At the LAK on r2SCAN geometries level, an In atom (neighbours O at 2.03, 2.17, 2.25 and 2.33 Å; nearest metal In at 2.99 Å; 2.25 Å from the defect) with the most spin in its sphere at an O vacancy holding one H (charge 0; as H on metal; the missing O was bonded to 2 In and 2 Zn; nearest metals In at 1.8 Å, In at 2.2 Å, Zn at 2.3 Å, Zn at 2.5 Å and Ga at 4.0 Å) in a-InGaZnO₄ (low density, 5.24 g/cc) (remark: a learned potential made the glass; this form is never the stable one in HSE06) shows a net s spin on the atom (in its PAW sphere) of 0.134 electrons, a net p spin on the atom (in its PAW sphere) of 0.070 electrons and a net d spin on the atom (in its PAW sphere) of 0.001 electrons.